Crystal & Symmetry & System & experiment & Functional & Computed Eg [eV] \\
\hline
Al2PtCo3Ru2 & Pmmm & - & - & HISS & 0.00 \\
Hg2MgS3 & Cc & +1.2% strain applied along the [010] axis & - & HSE06 & 1.60 \\
Al5ZnIr6 & Cmmm & - & - & MS-B86bl & 0.00 \\
beta-PbO2 & - & +3% isotropic strain within the (001) plane & unstrained PbO2 (β, P42/mnm): optical gap = 1.7 eV & WC & 0.00 \\